Task: estimate the transition-state theory on optB88-vdW//r²SCAN+rVV10 result for the reaction [C2H3O2]* + HfCp2Cl2 → Cl* + [C2H3O2]Hf(C5H5)2Cl (HfCp2Cl2 = dichlorobis(cyclopentadienyl)hafnium) at a full inhibitor layer of acetic acid (bound by AcOH + OH* → C2H3O2* + H2O; 3.4 per nm²) on amorphous SiO2 with 4.1 OH per nm² (1.45 nm² cell, gas at 10 Pa) (remark: not checked against measurements; a spectator ligand has slipped on or left its metal; from a constrained structure, not a true saddle; one patch of a glass that a learned potential made; the slab has a lower form; with estimated vibrations).
Answer: Arrhenius E_a of the reaction from the adsorbed state at 250 °C 2.12 eV, log10(k/s⁻¹) from the adsorbed state at 250 °C -9.8, decadic logarithm of the reverse reaction rate constant, k in s⁻¹, at 250 °C 1.8 and decadic logarithm of the reaction probability per incident molecule at 250 °C -17.3

Q: What does transition-state theory on optB88-vdW//r²SCAN+rVV10 give for the reaction O-H* + Mo(NtBu)2(NMe2)2 → O-Mo(NtBu)2(NMe2)* + HNMe2 (Mo(NtBu)2(NMe2)2 = bis(tert-butylimido)bis(dimethylamido)molybdenum) at a full inhibitor layer of bis(dimethylamino)dimethylsilane (bound by SiMe2(NMe2)2 + H* → SiC4H12N* + C2H7N; 1.8 per nm²) on amorphous Al2O3 with 7.2 OH per nm² (1.11 nm² cell, gas at 10 Pa) (remark: not checked against measurements; an unconfirmed saddle; crowded by its periodic images; one patch of a glass that a learned potential made; the slab has a lower form; with estimated vibrations)?
A: The Arrhenius E_a of the reaction from the adsorbed state at 250 °C is 1.17 eV and the log10(k/s⁻¹) from the adsorbed state at 250 °C is -1.8.

Task: estimate the transition-state theory on optB88-vdW//r²SCAN+rVV10 result for the reaction Ru(EtCp)2 → C14H17Ru* + H* (by C-H scission; Ru(EtCp)2 = bis(ethylcyclopentadienyl)ruthenium) at a full inhibitor layer of 1,3-dimethylimidazol-2-ylidene (bound by IMe → C5H7N2* + ½ H2; 3.8 per nm²), less one molecule per cell, on bare Ru(0001) (1.57 nm² cell, gas at 10 Pa) (remark: not checked against measurements; with estimated vibrations).
Answer: Arrhenius E_a of the reaction from the adsorbed state at 250 °C 1.01 eV, log10(k/s⁻¹) from the adsorbed state at 250 °C 3.1, decadic logarithm of the reverse reaction rate constant, k in s⁻¹, at 250 °C 8.1 and decadic logarithm of the reaction probability per incident molecule at 250 °C -4.7

Task: estimate the transition-state theory on rev-vdW-DF2//r²SCAN+rVV10 result for the reaction Hhfac → hfac* + H* (by O-H scission; Hhfac = hexafluoroacetylacetone (enol)) on clean W(110) surface (lateral cell area 1.13 nm², under 10 Pa of gas) (remark: this method missed its lab check on sticking probabilities).
Answer: Arrhenius E_a of the reaction from the adsorbed state at 250 °C 0.75 eV, log10(k/s⁻¹) from the adsorbed state at 250 °C 6.5, decadic logarithm of the reverse reaction rate constant, k in s⁻¹, at 250 °C -7.0 and decadic logarithm of the reaction probability per incident molecule at 250 °C 0.0

Task: estimate the transition-state theory on rev-vdW-DF2//r²SCAN+rVV10 result for the reaction NH2* + pyrrole → NC4H4* + NH3 on a-Si₃N₄ with 4.3 NH₂/nm² and 4.3 NH/nm² (lateral cell area 1.16 nm², under 10 Pa of gas) (remark: this method missed its lab check on sticking probabilities; its edge-sharing tetrahedra may be unusually reactive; one patch of a glass that a learned potential made; the slab has a lower form; with estimated vibrations).
Answer: Arrhenius E_a of the reaction from the adsorbed state at 250 °C 1.59 eV, log10(k/s⁻¹) from the adsorbed state at 250 °C -3.8, decadic logarithm of the reverse reaction rate constant, k in s⁻¹, at 250 °C -0.3 and decadic logarithm of the reaction probability per incident molecule at 250 °C -14.0

Task: estimate the transition-state theory on r²SCAN+rVV10 result for the reaction [C4H9S]* + Mo(PhEt)2 → [C4H9S]Mo(PhEt)* + PhEt (Mo(PhEt)2 = bis(ethylbenzene)molybdenum) at a full inhibitor layer of butanethiol (bound by BuSH → C4H9S* + ½ H2; 5.6 per nm²), less one molecule per cell, on bare TiN(100) (1.78 nm² cell, gas at 10 Pa) (remark: not checked against measurements; from a constrained structure, not a true saddle; its electronic state is in doubt; the reference layer relaxed to a lower form; with estimated vibrations).
Answer: Arrhenius E_a of the reaction from the adsorbed state at 250 °C 3.32 eV, log10 of the forward prefactor in s⁻¹ at 250 °C, with the adsorbed state as the initial state 12.8 and log10(k/s⁻¹) from the adsorbed state at 250 °C -19.2

Task: estimate the transition-state theory on ωB97M-V//r²SCAN+rVV10 result for the reaction C2H5O* + H2 → EtOH + H* at a full inhibitor layer of ethanol (bound by EtOH + OH* → C2H5O* + H2O; 5.9 per nm²) on amorphous HfO2 with 6.7 OH per nm² (1.19 nm² cell, gas at 10 Pa) (remark: r2SCAN+rVV10 missed its lab check on layers' densities and losses; one patch of a glass that a learned potential made; the reference surface relaxed to a lower form).
Answer: Arrhenius E_a of the reaction from the adsorbed state at 250 °C 1.27 eV, log10(k/s⁻¹) from the adsorbed state at 250 °C -0.5, decadic logarithm of the reverse reaction rate constant, k in s⁻¹, at 250 °C 11.1, Arrhenius activation energy for desorption of the gaseous product at 250 °C 0.62 eV, log10 k_des (k_des in s⁻¹) for the gaseous product at 250 °C 11.3 and decadic logarithm of the reaction probability per incident molecule at 250 °C -14.0

Task: estimate the transition-state theory on optB88-vdW//r²SCAN+rVV10 result for the reaction [C5H7O2]* + Hf(NEtMe)4 → NEtMe* + [C5H7O2]Hf(NEtMe)3* (Hf(NEtMe)4 = tetrakis(ethylmethylamido)hafnium) at a full inhibitor layer of acetylacetone (enol) (bound by Hacac → C5H7O2* + ½ H2; 2.7 per nm²), less one molecule per cell, on bare Cu(111) (1.48 nm² cell, gas at 10 Pa) (remark: not checked against measurements; from a constrained structure, not a true saddle; with estimated vibrations).
Answer: Arrhenius E_a of the reaction from the adsorbed state at 250 °C 0.06 eV, log10(k/s⁻¹) from the adsorbed state at 250 °C 11.9 and lg(r_f / s⁻¹) per site, reverse reaction excluded, T = 250 °C 4.1